DFT results

* HCdOCl (#186), S replacing Cl (SCl), on 1 of 8 sublattice sites: DFT (r2SCAN) ΔE$_{sub}$ 2.96 eV
* GeSi2N4 (Pm), In substituting for Ge (site 1 of 2), 1 in 4: SevenNet-0 (machine-learned potential) ΔE$_{sub}$ 3.01 eV